Simulation summary

Calculations on the reaction O-H* + HfCp2Me2 → O-Hf(C5H5)2Me* + CH4 (HfCp2Me2 = bis(cyclopentadienyl)dimethylhafnium) on hydroxylated m-ZrO$_2$(-111) with 4.5 bridging OH/nm² (1.33 nm² slab cell, gas phase at 10 Pa) with transition-state theory on ωB97M-V//r2SCAN+rVV10 (remark: r2SCAN+rVV10 missed its lab check on sticking probabilities; includes a rearrangement of the surface) yield a log10(net TOF / s⁻¹) at 150 °C, without competing reactions of 4.0, a log10(net TOF / s⁻¹) at 250 °C, without competing reactions of 3.2, a log10(net TOF / s⁻¹) at 350 °C, without competing reactions of 2.4 and a log10(net TOF / s⁻¹) at 450 °C, without competing reactions of 1.8.
Calculations on the reaction [C4H9O3P]H* + MoF6 → [C4H9O3P]MoF5* + HF at a full inhibitor layer of butylphosphonic acid (bound by BuPO3H2 + OH* → PC4H10O3* + H2O; 5.4 per nm²), less one molecule per cell, on amorphous Al$_2$O$_3$ surface bearing 7.2 OH groups per nm² (1.11 nm² slab cell, gas phase at 10 Pa) with transition-state theory on r2SCAN+rVV10 (remark: not checked against measurements; from a constrained structure, not a true saddle; one patch of a glass that a learned potential made; the reference layer relaxed to a lower form; the slab has a lower form; with estimated vibrations) yield a log10(net TOF / s⁻¹) at 250 °C, without competing reactions of 0.8, a log10(net TOF / s⁻¹) at 400 °C, without competing reactions of 0.2 and a log10(net TOF / s⁻¹) at 550 °C, without competing reactions of -0.1.
Calculations on the reaction [CH3O3S]* + Hf(NMe2)4 → NMe2* + [CH3O3S]Hf(NMe2)3* (Hf(NMe2)4 = tetrakis(dimethylamido)hafnium) at a full inhibitor layer of methanesulfonic acid (bound by MeSO3H → CH3SO3* + ½ H2; 5.7 per nm²), less one molecule per cell, on bare Ru(0001) slab (1.57 nm² slab cell, gas phase at 10 Pa) with transition-state theory on r2SCAN+rVV10 (remark: not checked against measurements; a chelated product may be lower; with estimated vibrations) yield a log10(net TOF / s⁻¹) at 150 °C, without competing reactions of -16.4, a log10(net TOF / s⁻¹) at 250 °C, without competing reactions of -14.5 and a log10(net TOF / s⁻¹) at 350 °C, without competing reactions of -13.2.
With transition-state theory on r2SCAN+rVV10, we obtain for the reaction MoO2Cl2 → MoOCl2* + O* at a full inhibitor layer of pyrrole (bound by pyrrole → C4H4N* + ½ H2; 4.6 per nm²) on bare Mo(110) slab (1.54 nm² slab cell, gas phase at 10 Pa) (remark: not checked against measurements; from a constrained structure, not a true saddle; includes a rearrangement of the surface; the adsorbed precursor is ionized, so this holds only at about one per cell; the inhibitors move aside, over an unknown barrier; the product can fall back, so it assumes a further step that takes 1 s; the top may be a constrained point on the way into the layer; with estimated vibrations) a log10(net TOF / s⁻¹) at 250 °C, without competing reactions of 2.9, a log10(net TOF / s⁻¹) at 400 °C, without competing reactions of -0.6 and a log10(net TOF / s⁻¹) at 550 °C, without competing reactions of -3.0.
With transition-state theory on rev-vdW-DF2//r2SCAN+rVV10, we obtain for the reaction Ru(PhEt)(Et-chd) → Ru(PhEt)* + Et-chd* (Ru(PhEt)(Et-chd) = (1-ethyl-1,4-cyclohexadiene)(ethylbenzene)ruthenium) at a full inhibitor layer of bis(dimethylamino)dimethylsilane (bound by SiMe2(NMe2)2 → SiC4H12N* + C2H6N*; 1.1 per nm²), less one molecule per cell, on bare TiN(100) (1.78 nm² cell, gas at 10 Pa) (remark: not checked against measurements; a by-product's leaving isn't counted; from a constrained structure, not a true saddle; its electronic state is in doubt; with estimated vibrations) a log10(net TOF / s⁻¹) at 150 °C, without competing reactions of 1.2, a log10(net TOF / s⁻¹) at 250 °C, without competing reactions of 0.7 and a log10(net TOF / s⁻¹) at 350 °C, without competing reactions of 0.3.
With transition-state theory on rev-vdW-DF2//r2SCAN+rVV10, we obtain for the reaction O-[C4H12NSi]* + CoCp2 → O-Co(C5H5)* + [C4H12NSi]C5H5 (CoCp2 = bis(cyclopentadienyl)cobalt) at a full inhibitor layer of bis(dimethylamino)dimethylsilane (bound by SiMe2(NMe2)2 + H* → SiC4H12N* + C2H7N; 0.7 per nm²) on methylated amorphous SiO$_2$ as a model for SiOCH, with 2.8 Si–CH$_3$ nm⁻² and 1.4 OH nm⁻² (1.45 nm² slab cell, gas phase at 10 Pa) (remark: not checked against measurements; from a constrained structure, not a true saddle; one patch of a glass that a learned potential made; the final products' energy is unknown; the slab may have a lower form; with estimated vibrations) a log10(net TOF / s⁻¹) at 150 °C, without competing reactions of -46.7, a log10(net TOF / s⁻¹) at 250 °C, without competing reactions of -37.8 and a log10(net TOF / s⁻¹) at 350 °C, without competing reactions of -31.8.
With transition-state theory on rev-vdW-DF2//r2SCAN+rVV10, we obtain for the reaction Ru(tmm)(CO)3 → Ru(tmm)(CO)2* + CO* (Ru(tmm)(CO)3 = tricarbonyl(trimethylenemethane)ruthenium) at a full inhibitor layer of acetylacetone (enol) (bound by Hacac → C5H7O2* + ½ H2; 2.7 per nm²) on bare Cu(111) slab (1.48 nm² slab cell, gas phase at 10 Pa) (remark: not checked against measurements; from a constrained structure, not a true saddle; the inhibitors move aside, over an unknown barrier; the product can fall back, so it assumes a further step that takes 1 s; the top may be a constrained point on the way into the layer; with estimated vibrations) a log10(net TOF / s⁻¹) at 150 °C, without competing reactions of -11.6, a log10(net TOF / s⁻¹) at 250 °C, without competing reactions of -11.0 and a log10(net TOF / s⁻¹) at 350 °C, without competing reactions of -11.3.
Calculations on the reaction N-H* + SiMe2(nOct)(NMe2) → N-SiMe2(nOct)* + HNMe2 (SiMe2(nOct)(NMe2) = (dimethylamino)dimethyl(octyl)silane) on NH$_2$/NH-terminated amorphous Si$_3$N$_4$ (4.3 NH$_2$/nm², 4.3 NH/nm²) (2.33 nm² slab cell, gas phase at 10 Pa) with transition-state theory on HSE06-D3(BJ)//r2SCAN+rVV10 (remark: r2SCAN+rVV10 missed its lab check on sticking probabilities; its edge-sharing tetrahedra may be unusually reactive; one patch of a glass that a learned potential made; the slab has a lower form) yield a log10(net TOF / s⁻¹) at 150 °C, without competing reactions of -9.6, a log10(net TOF / s⁻¹) at 250 °C, without competing reactions of -8.8, a log10(net TOF / s⁻¹) at 350 °C, without competing reactions of -8.1 and a log10(net TOF / s⁻¹) at 450 °C, without competing reactions of -7.7.
Calculations on the reaction [C5H4N]* + Hf(MeCp)2Me(OMe) → Me* + [C5H4N]Hf(MeCp)2(OMe)* (Hf(MeCp)2Me(OMe) = methoxo(methyl)bis(methylcyclopentadienyl)hafnium) at a full inhibitor layer of pyridine (bound by pyridine → C5H4N* + ½ H2; 4.7 per nm²) on bare W(110) slab (1.48 nm² slab cell, gas phase at 10 Pa) with transition-state theory on optB88-vdW//r2SCAN+rVV10 (remark: not checked against measurements; from a constrained structure, not a true saddle; the final products' energy is unknown; with estimated vibrations) yield a log10(net TOF / s⁻¹) at 150 °C, without competing reactions of -47.1, a log10(net TOF / s⁻¹) at 250 °C, without competing reactions of -39.1 and a log10(net TOF / s⁻¹) at 350 °C, without competing reactions of -33.6.
With transition-state theory on rev-vdW-DF2//r2SCAN+rVV10, we obtain for the reaction Ru(tmm)(CO)3 → Ru(tmm)(CO)2* + CO (Ru(tmm)(CO)3 = tricarbonyl(trimethylenemethane)ruthenium) at a full inhibitor layer of (dimethylamino)trimethylsilane (bound by SiMe3(NMe2) + H* → SiC3H9* + C2H7N; 3.4 per nm²), less one molecule per cell, on amorphous InGaZnO4 with 6.9 OH per nm² (1.16 nm² cell, gas at 10 Pa) (remark: not checked against measurements; from a constrained structure, not a true saddle; one patch of a glass that a learned potential made; the slab has a lower form; with estimated vibrations) a log10(net TOF / s⁻¹) at 150 °C, without competing reactions of -25.7, a log10(net TOF / s⁻¹) at 250 °C, without competing reactions of -20.9 and a log10(net TOF / s⁻¹) at 350 °C, without competing reactions of -17.6.
Calculations on the reaction Cl* + SiHCl3 → H* + SiCl4 on 2×1-reconstructed Si(100) with both atoms of each dimer terminated by one Cl apiece (1.18 nm² slab cell, gas phase at 10 Pa) with transition-state theory on HSE06-D3(BJ)//r2SCAN+rVV10 (remark: r2SCAN+rVV10 missed its lab check on sticking probabilities) yield a log10(net TOF / s⁻¹) at 150 °C, without competing reactions of -19.6, a log10(net TOF / s⁻¹) at 250 °C, without competing reactions of -16.0, a log10(net TOF / s⁻¹) at 350 °C, without competing reactions of -13.4 and a log10(net TOF / s⁻¹) at 450 °C, without competing reactions of -11.6.
Calculations on the reaction C3H7Cl2Si* + H* → C3H8 + Cl2Si* at a full inhibitor layer of trichloro(propyl)silane (bound by Si(nPr)Cl3 + H* → SiC3H7Cl2* + HCl; 2.5 per nm²) on amorphous HfO$_2$ surface bearing 6.7 OH groups per nm² (1.19 nm² periodic slab model) with transition-state theory on HSE06-D3(BJ)//r2SCAN+rVV10 (remark: r2SCAN+rVV10 missed its lab check on layers' densities and losses; a lower path may exist; one patch of a glass that a learned potential made; the loss may only thin the layer; with estimated vibrations) yield a log10(net TOF / s⁻¹) at 150 °C, without competing reactions of -16.6, a log10(net TOF / s⁻¹) at 250 °C, without competing reactions of -11.0, a log10(net TOF / s⁻¹) at 350 °C, without competing reactions of -7.2 and a log10(net TOF / s⁻¹) at 450 °C, without competing reactions of -4.5.
Calculations on the reaction [C4H9S]* + MoO2Cl2 → Cl* + [C4H9S]MoO2Cl at a full inhibitor layer of butanethiol (bound by BuSH → C4H9S* + ½ H2; 6.1 per nm²) on bare Co(0001) slab (1.47 nm² slab cell, gas phase at 10 Pa) with transition-state theory on rev-vdW-DF2//r2SCAN+rVV10 (remark: not checked against measurements; from a constrained structure, not a true saddle; the separated products may be too high; the top may be a constrained point on the way into the layer; with estimated vibrations) yield a log10(net TOF / s⁻¹) at 250 °C, without competing reactions of -24.6, a log10(net TOF / s⁻¹) at 400 °C, without competing reactions of -19.3 and a log10(net TOF / s⁻¹) at 550 °C, without competing reactions of -15.8.
Calculations on the reaction Hf(NMe2)4 → C8H23HfN4* + H* (by C-H scission; Hf(NMe2)4 = tetrakis(dimethylamido)hafnium) at a full inhibitor layer of aniline (bound by aniline → C6H6N* + ½ H2; 4.3 per nm²), less one molecule per cell, on clean NiAl(110) (0.92 nm² slab cell, gas phase at 10 Pa) with transition-state theory on rev-vdW-DF2//r2SCAN+rVV10 (remark: not checked against measurements; a product has no bond to the surface, and might desorb; assumes that the H is carried off; crowded by its periodic images; with estimated vibrations) yield a log10(net TOF / s⁻¹) at 150 °C, without competing reactions of -15.8, a log10(net TOF / s⁻¹) at 250 °C, without competing reactions of -14.0 and a log10(net TOF / s⁻¹) at 350 °C, without competing reactions of -12.8.
Calculations on the reaction O-[C4H12NSi]* + MoCl5 → O-MoCl4* + [C4H12NSi]Cl at a full inhibitor layer of bis(dimethylamino)dimethylsilane (bound by SiMe2(NMe2)2 + H* → SiC4H12N* + C2H7N; 1.4 per nm²) on Cu$_2$O(100) with 5.6 bridging OH per 100 Å² (model for the native oxide on copper) (1.43 nm² slab cell, gas phase at 10 Pa) with transition-state theory on r2SCAN+rVV10 (remark: not checked against measurements; with estimated vibrations) yield a log10(net TOF / s⁻¹) at 250 °C, without competing reactions of -6.4, a log10(net TOF / s⁻¹) at 400 °C, without competing reactions of -1.9 and a log10(net TOF / s⁻¹) at 550 °C, without competing reactions of 0.9.
With transition-state theory on r2SCAN+rVV10, we obtain for the reaction [C4H11O3P]* + Ru(tmm)(CO)3 → [C4H11O3P]Ru(tmm)(CO)2* + CO (Ru(tmm)(CO)3 = tricarbonyl(trimethylenemethane)ruthenium) at a full inhibitor layer of butylphosphonic acid (bound by BuPO3H2 + OH* → PC4H10O3* + H2O; 3.4 per nm²) on amorphous TiO$_2$ surface bearing 4.1 OH groups per nm² (1.46 nm² slab cell, gas phase at 10 Pa) (remark: not checked against measurements; an unconfirmed saddle; one patch of a glass that a learned potential made; the separated products may be too high; with estimated vibrations) a log10(net TOF / s⁻¹) at 150 °C, without competing reactions of -14.0, a log10(net TOF / s⁻¹) at 250 °C, without competing reactions of -11.5 and a log10(net TOF / s⁻¹) at 350 °C, without competing reactions of -9.8.